MACE-MPA-0 (machine-learned potential) run on orthorhombic Pd10Au2In3Bi (space group Pmmm) finished: formation energy per atom = -0.39 eV/atom
PBEsol+D3(BJ) run on monoclinic Hg3STe2 (space group C2), C2 configuration, 48% heteroatomic pairs (remark: doubtful: it relaxed to a cell whose proportions differ from the given one's by over 8%) finished: formation energy per atom = -0.13 eV/atom